Calculated properties

MgCd2ZnSO3 in Pm, +1.6% uniaxial strain along [010] | PBEsol | wavenumber of the lowest-lying optical phonon at the Brillouin zone centre (negative if imaginary) 62.18 cm-1